First-principles data

At the rev-vdW-DF2 level, an ordered monolayer of the phosphonic acid C11H26NO3P (R-PO(OH)2 → RPO3H* + ½ H2, R = 11-aminoundecyl) on bare Co(0001) (3.17 molecules per nm², 1 per cell) (remark: this kind of calculation missed its lab check; such tilts were far too large) shows a chain tilt angle from the surface normal of 58 deg.
At the rev-vdW-DF2 level, an ordered monolayer of the sulfonic acid C6H6O3S (R-SO3H → RSO3* + ½ H2, R = phenyl) on clean Ni(111) (coverage 3.21 molecules nm⁻², 1 per surface cell) (remark: this kind of calculation missed its lab check; such tilts were far too large) shows a chain tilt angle from the surface normal of 59 deg.
According to rev-vdW-DF2, an ordered monolayer of the thiol C11H24OS (R-SH → RS* + ½ H2, R = 11-hydroxyundecyl) on clean Pt(111) (coverage 5 molecules nm⁻², 1 per surface cell) (remark: this kind of calculation missed its lab check; such tilts were far too large) has a chain tilt angle from the surface normal of 33 deg.
According to rev-vdW-DF2, an ordered monolayer of the carboxylic acid C12H25NO2 (R-COOH → RCOO* + H*, R = 11-aminoundecyl, H* on a surface anion) on bare (001) surface of the monoclinic polymorph of HfO2 (coverage 3.79 molecules nm⁻², 1 per surface cell) (remark: this kind of calculation missed its lab check; such tilts were far too large; includes a rearrangement of the surface) has a chain tilt angle from the surface normal of 49 deg.
According to rev-vdW-DF2, an ordered monolayer of the phosphonic acid C12H27O3P (R-PO(OH)2 → RPO3H* + H*, R = dodecyl, H* on a surface anion) on rutile GeO2, clean (110) surface (coverage 2.8 molecules nm⁻², 1 per surface cell) (remark: this kind of calculation missed its lab check; sensitive to the slab's thickness; such tilts were far too large) has a chain tilt angle from the surface normal of 59 deg.